DFT results

Task: estimate the rev-vdW-DF2 result for C2H4* on Ir(100) (in-plane cell area 1.19 nm²).
Answer: work function at a coverage of 3.4 per nm² 4.68 eV, average Bader charge per adsorbate at a coverage of 3.4 nm⁻² -0.15 e, work function at a coverage of 4.2 per nm² 4.55 eV, average Bader charge per adsorbate at a coverage of 4.2 nm⁻² -0.17 e, work function at a coverage of 5.0 per nm² 4.43 eV and average Bader charge per adsorbate at a coverage of 5.0 nm⁻² -0.18 e